Simulation summary

HSE06 ΔSCF on r2SCAN geometries predicts that the nearest metal to an H on metal at an O vacancy holding two H (charge +2) in amorphous In-Ga-O with In:Ga = 1:5 (remark: not checked against measurements; a learned potential made the glass; some sites include a lasting rearrangement of the glass) has an intersite spread in the chemical shift of the Ga 2p photoelectron binding energy (1σ, restricted to the 9 sites where that atom is Ga) of 0.25 eV.